{"compound": "SrCa2MgPd", "space_group": "P4/mmm, no. 123", "method": "DFT (r2SCAN)", "Re(ε) at 633 nm": -8.2, "ε″(633 nm)": 8.2}
{"compound": "La3Sb2Te", "space_group": "Immm", "method": "r²SCAN+rVV10", "formation energy from the elements [eV atom⁻¹]": -1.67}
{"compound": "Ca2ZrTiGe2O10", "space_group": "P-1", "method": "DFT (r2SCAN)", "conduction-band effective mass [m0]": 4.70}
{"compound": "La5InAl2", "space_group": "I4/mcm, no. 140", "method": "DFT (r2SCAN)", "⟨V_Bader⟩(La) [Å3]": 29.5, "⟨V_Bader⟩(In) [Å3]": 42.1, "⟨V_Bader⟩(Al) [Å3]": 33.9}
{"compound": "KPdBrF2", "space_group": "Cmcm, no. 63", "method": "DFT (r2SCAN)", "D(EF) [per eV per atom]": 0.23}
{"compound": "Ir4Zn2GaGe", "space_group": "P4/mmm, no. 123", "method": "DFT (r2SCAN)", "perceptual lightness L*": 74, "CIELAB red-green coordinate a*": 1, "CIELAB b*": 0.00, "CIELAB chroma C*": 1}
{"compound": "SrVTeO6", "space_group": "P312, no. 149", "method": "r²SCAN shifted to the HSE06 gap", "optical absorption edge at 1 μm⁻¹ (direct transitions only) [eV]": 3.06, "theoretical absorption threshold measured from the band-gap energy [eV]": 0.06, "optical absorption edge at 10 μm⁻¹ (direct transitions only) [eV]": 4.51, "direct absorption coefficient at 589 nm [per μm]": 0.00, "maximum theoretical PV efficiency for a 0.5-micrometer-thick absorber (direct absorption only) [%]": 3.2}
{"compound": "Pd6Au2Bi", "space_group": "C2/m", "method": "DFT (r2SCAN)", "bismuth 6p occupation number per atom": 3.0, "centre of gravity of the occupied Bi 6p states with respect to the Fermi energy [eV]": -4.56}
{"compound": "MnAlGeO5", "space_group": "Pnnm, no. 58", "method": "r²SCAN+U", "zz component of the Mn electric-field-gradient tensor in its principal axis system [×10²¹ V/m²]": 2.05, "EFG asymmetry parameter η at the Mn site": 0.01, "absolute value of the nuclear quadrupole coupling constant of manganese [MHz]": 16.3, "highest nuclear quadrupole resonance frequency of manganese [MHz]": 4.90, "zz component of the Al electric-field-gradient tensor in its principal axis system [×10²¹ V/m²]": -0.90, "EFG asymmetry parameter η at the Al site": 0.77}
{"compound": "C19H14Cl3N2ORh", "space_group": "P-1, no. 2", "method": "r²SCAN+rVV10", "energy above hull (E_hull) [meV/atom]": 259, "energy of cohesion [eV atom⁻¹]": 5.13, "calculated density [g cm⁻³]": 1.87}
{"compound": "Ba2Pd2Bi", "space_group": "C2/c, no. 15", "method": "r²SCAN+rVV10", "absolute value of the nuclear quadrupole coupling constant of palladium [MHz]": 237, "highest nuclear quadrupole resonance frequency of palladium [MHz]": 68.6, "zz component of the Bi electric-field-gradient tensor in its principal axis system [×10²¹ V/m²]": 35.6, "EFG asymmetry parameter η at the Bi site": 0.41, "absolute value of the nuclear quadrupole coupling constant of bismuth [MHz]": 363, "highest nuclear quadrupole resonance frequency of bismuth [MHz]": 59.7}
{"compound": "Ca2YbRuO6", "space_group": "P21/c", "method": "DFT (r2SCAN)", "first-neighbor distance r(Ru–O) [Å]": 1.95, "first-neighbor distance r(Yb–O) [Å]": 2.18, "first-neighbor distance r(Ca–O) [Å]": 2.33}